Crystal; Case; Functional; Remark; log10 of the number of reactions per bond per second at 25 °C when equilibrated with the gas at 1 bar
amorphous CaMgSi2O6; reaction Ca-O + NH3 → Ca-NH2 + H-O of one molecule with one Ca-O bond, at one 2.41 Å bond picked as typical, with the attacked Ca bonded to 7 O, and the leaving O to 1 Si and 3 Ca at angles of 98°, 101° and 161° to the bond; transition-state theory on r2SCAN+rVV10; "not checked against measurements; a learned potential made the glass; other bonds change too; may be several orders of magnitude too high; the search is unsure in glasses with a metal; the attacked bond doesn't fully break; includes a lasting rearrangement of the glass; no tunnelling or back reaction"; -19.1
a-Nb2O5; reaction Nb-O + H2S → Nb-SH + H-O of one molecule with one Nb-O bond, at one 2.01 Å bond picked as typical, with the attacked Nb bonded to 5 O, and the leaving O to 2 Nb at an angle of 141° to the bond; transition-state theory on r2SCAN+rVV10; "not checked against measurements; a learned potential made the glass; other bonds change too; may be several orders of magnitude too high; the search is unsure in glasses with a metal; the attacked bond doesn't fully break; no tunnelling or back reaction"; -12.2
a-Hf2Si2O5N2; reaction Si-O + HCl → Si-Cl + H-O of one molecule with one Si-O bond, at one 1.61 Å bond picked for a low transition state, with the attacked Si bonded to 3 O and 1 N, and the leaving O to 2 Si at an angle of 176° to the bond; transition-state theory on r2SCAN+rVV10; "not checked against measurements; a learned potential made the glass; may be several orders of magnitude too high; the search is unsure in glasses with a metal; the attacked bond doesn't fully break; a higher saddle may lie on the way; no tunnelling or back reaction"; -10.3